Simulation summary

[r2SCAN+rVV10] AlZrTe in No. 129: density = 6.12 g/cm³, energy above competing phases = 137 meV/atom, cohesive energy = 4.76 eV/atom, states at Fermi level = 0.44 per eV per atom